DFT results

When GaAl3Sb2As2 [Pm] is calculated with DFT (r2SCAN), the orientationally averaged effective hole mass (harmonic average) is 0.219 mₑ, the Voigt–Reuss–Hill shear modulus is 37.41 GPa, the VRH-averaged elastic modulus E is 93.88 GPa, the mixing energy relative to GaAl3Sb4 and GaAl3As4 in the Pm structure is 27.16 meV/atom, the polycrystalline Poisson's ratio ν (Hill average) is 0.255 and the Vickers hardness predicted by an empirical model is 5.650 GPa. We ran DFT-PBEsol on Mg3Al2Si3N8 [Pm] (remark: doubtful) and found that its orientationally averaged effective hole mass (harmonic average) is 1.376 mₑ. We ran DFT-PBE on Al5InAs5P [Cm] and found that its orientationally averaged effective hole mass (harmonic average) is 0.230 mₑ, its Voigt–Reuss–Hill shear modulus is 38.18 GPa, its VRH-averaged elastic modulus E is 96.03 GPa, its highest zone-center phonon frequency of the computed cell is 390.1 1/cm, its mixing energy relative to In6As5P and Al6As5P in the Cm structure is 7.469 meV/atom and its polycrystalline Poisson's ratio ν (Hill average) is 0.258. When BaSrSi2N4 [Cmc21] is calculated with revPBE+D3(BJ), the orientationally averaged effective hole mass (harmonic average) is 0.831 mₑ. When a freestanding sheet of MoSTe [Cm] (1 monolayer) is calculated with DFT (LDA) (remark: doubtful), the orientationally averaged effective hole mass (harmonic average) is 1.144 mₑ. We ran DFT (LDA) on Sb2NbAsO10 [Amm2] (remark: doubtful) and found that its orientationally averaged effective hole mass (harmonic average) is 1.730 mₑ. When MgCd2ZnTe3Se [P1] is calculated with DFT-PBEsol, the orientationally averaged effective hole mass (harmonic average) is 0.225 mₑ, the Voigt–Reuss–Hill shear modulus is 15.73 GPa, the VRH-averaged elastic modulus E is 42.20 GPa, the highest zone-center phonon frequency of the computed cell is 273.6 1/cm, the mixing energy relative to MgCd2ZnTe4 and MgCd2ZnSe4 in the I-4 structure is 7.258 meV/atom and the polycrystalline Poisson's ratio ν (Hill average) is 0.341. When In2Ga3PAs4 [R3m] is calculated with r2SCAN+D3(BJ), the orientationally averaged effective hole mass (harmonic average) is 0.104 mₑ. We ran DFT (LDA) on Sn4SSe2Te [Pm] and found that its orientationally averaged effective hole mass (harmonic average) is 0.239 mₑ. When SiGe5N8 [R-3m] is calculated with DFT-PBEsol, the orientationally averaged effective hole mass (harmonic average) is 0.763 mₑ and the mixing energy relative to Si3N4 and Ge3N4 in the Fd-3m structure is 3.990 meV/atom. When a freestanding sheet of 2H-WTe2 (2L) is calculated with rev-vdW-DF2, the orientationally averaged effective hole mass (harmonic average) is 0.422 mₑ. When SnHf3O8 [Immm] is calculated with DFT (r2SCAN), the orientationally averaged effective hole mass (harmonic average) is 1.910 mₑ. We ran DFT-PBE on Sc2AlInN4 [Pmm2] (remark: doubtful) and found that its orientationally averaged effective hole mass (harmonic average) is 0.610 mₑ. We ran DFT (r2SCAN) on Ga2GeSiO7 [Cm] (remark: doubtful) and found that its orientationally averaged effective hole mass (harmonic average) is 2.104 mₑ. We ran revTPSS on CsRbKScH6 [F-43m] and found that its orientationally averaged effective hole mass (harmonic average) is 1.401 mₑ. When ScNbO4 [Cmc21] is calculated with DFT-PBE (remark: doubtful), the orientationally averaged effective hole mass (harmonic average) is 1.720 mₑ. When AlInP2 [P-4m2] is calculated with DFT-PBEsol, the orientationally averaged effective hole mass (harmonic average) is 0.244 mₑ, the Voigt–Reuss–Hill shear modulus is 38.18 GPa, the VRH-averaged elastic modulus E is 98.22 GPa, the mixing energy relative to AlP and InP in the F-43m structure is 10.88 meV/atom, the polycrystalline Poisson's ratio ν (Hill average) is 0.286 and the longitudinal sound velocity vl (polycrystalline) is 5.857 km s⁻¹. When Li3LaCSe [P3m1] is calculated with DFT-PBE, the orientationally averaged effective hole mass (harmonic average) is 1.120 mₑ, the Voigt–Reuss–Hill shear modulus is 38.31 GPa, the VRH-averaged elastic modulus E is 92.06 GPa, the elastic stiffness coefficient c11 is 111.1 GPa and the elastic stiffness coefficient c12 is 27.01 GPa. When Hf2ZrS4Te2 [C2/m] is calculated with r2SCAN+D3(BJ), the orientationally averaged effective hole mass (harmonic average) is 0.323 mₑ. When CeZrO2S2 [R3m] is calculated with DFT (LDA) (remark: doubtful), the orientationally averaged effective hole mass (harmonic average) is 1.102 mₑ. When Sn3S4Se2 [C2/m] is calculated with DFT-PBE (remark: doubtful), the orientationally averaged effective hole mass (harmonic average) is 0.600 mₑ. We ran DFT-PBEsol on MgGeN2 [R3m] (remark: doubtful: the gap is so narrow that the bands may be inverted) and found that its orientationally averaged effective hole mass (harmonic average) is 0.306 mₑ. When Ga2HfMoO8 [Cm] is calculated with DFT (r2SCAN) (remark: doubtful), the orientationally averaged effective hole mass (harmonic average) is 3.861 mₑ. When a freestanding sheet of SbGaSe2S is calculated with DFT-PBE, the orientationally averaged effective hole mass (harmonic average) is 0.405 mₑ. We ran DFT-PBEsol on Ga2Al2BiAs3 [Fmm2] and found that its orientationally averaged effective hole mass (harmonic average) is 0.069 mₑ and its mixing energy relative to GaAlBi2 and GaAlAs2 in the P-4m2 structure is 31.19 meV/atom. We ran PBE+D3(BJ) on HgIn2S4 thiospinel and found that its orientationally averaged effective hole mass (harmonic average) is 0.807 mₑ. When CdZnGeO4 [Pmma] is calculated with mBJ (remark: doubtful), the orientationally averaged effective hole mass (harmonic average) is 1.892 mₑ. When Li6Sb2SeS5 [P1] is calculated with DFT-PBE, the orientationally averaged effective hole mass (harmonic average) is 1.056 mₑ and the mixing energy relative to Li3SbS3 and Li3SbSe3 in the R-3 structure is 2.585 meV/atom. We ran AM05 on TlPbI3 [Cmcm] and found that its orientationally averaged effective hole mass (harmonic average) is 0.634 mₑ. We ran PBE+U on InCr3O4Cl4 [Fmm2] and found that its orientationally averaged effective hole mass (harmonic average) is 1.193 mₑ and its maximum site-projected spin moment is 2.958 μB. When In3GaScAlN6 [Cm] is calculated with WC, the orientationally averaged effective hole mass (harmonic average) is 0.393 mₑ. We ran DFT-PBEsol on Ba4Te3S [Pm-3m] and found that its orientationally averaged effective hole mass (harmonic average) is 0.382 mₑ, its highest zone-center phonon frequency of the computed cell is 119.0 1/cm and its mixing energy relative to BaS and BaTe in the Fm-3m structure is 61.00 meV/atom.